diamond cubic silicon [Fd-3m], germanium-silicon pair (Ge_Si–Si_i), net charge +2 e
functional: r²SCAN
remark: such values missed their lab check; one k-point can split like atoms by about 0.3 eV; the frozen core may make Si's shifts 10 to 20% too large
Si 2p binding energy shift relative to defect-free bulk in the initial-state approximation (single atom 1.4 Å from the defect centre): 1.99 eV
Si 2p core-electron binding energy shift ΔCEBE referenced to defect-free bulk (initial-state model, mean of 2 atoms at a distance of 2.0 Å from the defect centre): 1.16 eV
Si 2p core-electron binding energy shift ΔCEBE referenced to defect-free bulk (initial-state model, mean of 4 atoms at a distance of 3.1 Å from the defect centre): 0.96 eV
Si 2p core-electron binding energy shift ΔCEBE referenced to defect-free bulk (initial-state model, mean of 2 atoms at a distance of 3.4 Å from the defect centre): 0.62 eV
Si 2p core-electron binding energy shift ΔCEBE referenced to defect-free bulk (initial-state model, mean of 2 atoms at a distance of 3.5 Å from the defect centre): 1.12 eV
Si 2p binding energy shift relative to defect-free bulk in the initial-state approximation (single atom 4.2 Å from the defect centre): 0.95 eV